Computed values

## low-cristobalite SiO₂(101) carrying 4.9 single (Q³) SiOH groups per 100 Å², reaction O-Ga(NMe2)2* + NH3 → O-Ga(NH2)(NMe2)* + HNMe2 (co-reactant's ligand exchange; following O-H* + Ga(NMe2)3 → O-Ga(NMe2)2* + HNMe2; the grafted Ga is bonded to one O and one OH of the surface), calculated in a cell of 1.63 square nanometers
r2SCAN+rVV10 results
remark: the saddle covers only a later part of the step; so low a frequency is only rough
TS imaginary frequency (lower bound): 100 1/cm

## clean Si(001)-(2×1) surface, reaction AlCl3(g) → AlCl2* + Cl* (dissociative adsorption; the two halves go to the two atoms of one dimer) at whichever two nearby dimer atoms give the lowest path (bare Si and bare Si), calculated in a cell of 2.36 square nanometers
r2SCAN+rVV10 results
remark: the saddle may be that of another motion; so low a frequency is only rough
TS imaginary frequency (lower bound): 37 1/cm

## Ge(100)-(2×1):H with one H per dimer atom, etch step (*Ge)2(*GeH)Ge(CH3) + H2O(g) → (*Ge)2Ge(CH3)(OH) + *GeH2 (H2O breaking the Ge-Ge dimer bond), computational cell spanning 1.28 nm² in the surface plane
r2SCAN+rVV10 results
remark: so low a frequency is only rough
TS imaginary frequency (lower bound): 151 1/cm

## alpha-Al₂O₃(0001) bearing 5.1 terminal OH/nm² and 5.1 bridging OH/nm², etch step *Al + *OH + HCl(g) + H2O(g) → *Al-Cl + H2O(g) + H2O(g) (HCl turning OH into H2O, with H2O as the proton's relay), computational cell spanning 1.37 nm² in the surface plane
r2SCAN+rVV10 results
remark: the saddle covers only a later part of the step; so low a frequency is only rough
TS imaginary frequency (lower bound): 46 1/cm